DFT results

According to r2SCAN+rVV10, a shorted capacitor of wurtzite GaN (0001) between RuO2-ended SrRuO3(001) electrodes (8 cation planes thick, cubic perovskite SrRuO3 strained to fit the film, single domain) (remark: not checked against measurements) has a lower principal misfit strain in the electrode fitted to the film (+ tensile, − compressive) of -0.6 % and an electrode ε1 (higher principal value, matched to film, tensile +) of 3.3 %.